crystal	space group	system	functional	surface energy [J/m2]
Ta₅Mo₂(0001) surface	R3̄m, no. 166	6.5 Å thick	DFT (PBEsol)	3.62